Computed values

Q: What does DFT (r2SCAN) give for Ti$_{5}$Si$_{2}$C$_{3}$ MAX phase?
A: The phonon-limited electrical resistivity at 300 K in the lowest-resistivity direction is 14.18 μΩ cm.

Q: What does DFT (r2SCAN) give for tetragonal LiHo$_{4}$Al$_{3}$ (I4/mmm, #139)?
A: The phonon-limited electrical resistivity at 300 K in the lowest-resistivity direction is 39.94 μΩ cm.

Q: What does DFT (r2SCAN) give for tetragonal Sc$_{4}$TiN$_{5}$ (I4/m, #87) (spin-orbit: if heavy)?
A: The phonon-limited electrical resistivity at 300 K in the lowest-resistivity direction is 20.49 μΩ cm, the maximum-to-minimum directional resistivity ratio is 1.11, the phonon contribution to the resistivity at 77 K from Ziman's formula with the r2SCAN functional and any spin-orbit coupling (SOC) correction is 1.23 μΩ cm, the phonon-limited TCR at 300 K (r2SCAN, including any SOC correction) is 0.485 % per K, the electron Drude lifetime τ$_{D}$ at T = 300 K from r2SCAN, with spin–orbit correction if any is 14.2 fs and the Drude plasma energy at the r2SCAN level, with any correction for the spin-orbit interaction is 4.03 eV.

Q: What does DFT (r2SCAN) give for monoclinic Zr$_{2}$ZnAs (P2$_{1}$/m, #11)?
A: The phonon-limited electrical resistivity at 300 K in the lowest-resistivity direction is 14.83 μΩ cm.

Q: What does DFT-PBEsol give for orthorhombic Cs$_{3}$Cd$_{7}$ (Cmmm, #65)?
A: The phonon-limited electrical resistivity at 300 K in the lowest-resistivity direction is 137.78 μΩ cm, the maximum-to-minimum directional resistivity ratio is 1.46, the ρ$_{ph}$(77 K) from Ziman's resistivity formula is 39.81 μΩ cm, the phonon-limited temperature coefficient of resistivity α (300 K) is 0.336 % per K, the Drude transport lifetime τ$_{tr}$ at T = 300 K is 4.1 fs and the PBEsol plasma energy is 2.69 eV.

Task: estimate the DFT (r2SCAN) result for SrPd4As2 (Cmmm) (spin-orbit: if heavy).
Answer: phonon-limited electrical resistivity at 300 K in the lowest-resistivity direction 46.00 μΩ cm, maximum-to-minimum directional resistivity ratio 1.11, phonon contribution to the resistivity at 77 K from Ziman's formula with the r2SCAN functional and any spin-orbit coupling (SOC) correction 10.52 μΩ cm, phonon-limited TCR at 300 K (r2SCAN, including any SOC correction) 0.343 % per K, electron Drude lifetime τ$_{D}$ at T = 300 K from r2SCAN, with spin–orbit correction if any 5.6 fs and Drude plasma energy at the r2SCAN level, with any correction for the spin-orbit interaction 4.25 eV

Q: What does DFT-PBEsol give for Nb$_{2}$Co$_{3}$Si Laves phase?
A: The phonon-limited electrical resistivity at 300 K in the lowest-resistivity direction is 87.44 μΩ cm, the maximum-to-minimum directional resistivity ratio is 1.36, the ρ$_{ph}$(77 K) from Ziman's resistivity formula is 17.40 μΩ cm, the phonon-limited temperature coefficient of resistivity α (300 K) is 0.361 % per K, the Drude transport lifetime τ$_{tr}$ at T = 300 K is 5.0 fs and the PBEsol plasma energy is 3.04 eV.

Task: estimate the DFT (r2SCAN) result for orthorhombic Ti$_{4}$SiN$_{2}$ (Cmcm, #63).
Answer: phonon-limited electrical resistivity at 300 K in the lowest-resistivity direction 28.87 μΩ cm

Q: What does DFT (r2SCAN) give for orthorhombic V$_{3}$B$_{4}$ (Immm, #71)?
A: The phonon-limited electrical resistivity at 300 K in the lowest-resistivity direction is 8.72 μΩ cm.

Task: estimate the DFT-PBEsol result for monoclinic Sc$_{3}$SiSe$_{2}$ (C2/c, #15).
Answer: phonon-limited electrical resistivity at 300 K in the lowest-resistivity direction 18.58 μΩ cm, maximum-to-minimum directional resistivity ratio 1.19, ρ$_{ph}$(77 K) from Ziman's resistivity formula 2.25 μΩ cm, phonon-limited temperature coefficient of resistivity α (300 K) 0.387 % per K, Drude transport lifetime τ$_{tr}$ at T = 300 K 16.9 fs and PBEsol plasma energy 3.82 eV

Task: estimate the DFT-PBEsol result for C15 LaNi2 (Fd-3m).
Answer: phonon-limited electrical resistivity at 300 K in the lowest-resistivity direction 29.83 μΩ cm, maximum-to-minimum directional resistivity ratio 1.00, ρ$_{ph}$(77 K) from Ziman's resistivity formula 5.92 μΩ cm, phonon-limited temperature coefficient of resistivity α (300 K) 0.348 % per K, Drude transport lifetime τ$_{tr}$ at T = 300 K 12.0 fs and PBEsol plasma energy 3.69 eV

Q: What does DFT-PBEsol give for cubic DyYFe$_{4}$ (F$\bar{4}$3m, #216)?
A: The phonon-limited electrical resistivity at 300 K in the lowest-resistivity direction is 26.04 μΩ cm, the average current spin polarisation with electron–phonon scattering alone is 3 %, the magnitude of the average transport spin polarization (electron–phonon scattering only) is 3 % and the max. current spin polarization P$_{max}$ over all directions (e–ph scattering only) is 3 %.

Task: estimate the DFT-PBEsol result for trigonal TiV$_{2}$C$_{3}$ (P$\bar{3}$m1, #164).
Answer: phonon-limited electrical resistivity at 300 K in the lowest-resistivity direction 36.84 μΩ cm, maximum-to-minimum directional resistivity ratio 1.02, ρ$_{ph}$(77 K) from Ziman's resistivity formula 2.53 μΩ cm, phonon-limited temperature coefficient of resistivity α (300 K) 0.449 % per K, Drude transport lifetime τ$_{tr}$ at T = 300 K 6.6 fs and PBEsol plasma energy 4.47 eV

Task: estimate the DFT (r2SCAN) result for Ti2AlN (P63/mmc).
Answer: phonon-limited electrical resistivity at 300 K in the lowest-resistivity direction 15.90 μΩ cm

Task: estimate the DFT-PBEsol result for RbAu3Sn4 (P4/mmm).
Answer: phonon-limited electrical resistivity at 300 K in the lowest-resistivity direction 18.12 μΩ cm, maximum-to-minimum directional resistivity ratio 3.52, ρ$_{ph}$(77 K) from Ziman's resistivity formula 5.31 μΩ cm, phonon-limited temperature coefficient of resistivity α (300 K) 0.341 % per K, Drude transport lifetime τ$_{tr}$ at T = 300 K 7.7 fs and PBEsol plasma energy 5.18 eV

Q: What does DFT-PBEsol give for MoSi2-type Ti2Zn (I4/mmm)?
A: The phonon-limited electrical resistivity at 300 K in the lowest-resistivity direction is 45.02 μΩ cm, the maximum-to-minimum directional resistivity ratio is 1.09, the ρ$_{ph}$(77 K) from Ziman's resistivity formula is 6.62 μΩ cm, the phonon-limited temperature coefficient of resistivity α (300 K) is 0.371 % per K, the Drude transport lifetime τ$_{tr}$ at T = 300 K is 6.6 fs and the PBEsol plasma energy is 4.01 eV.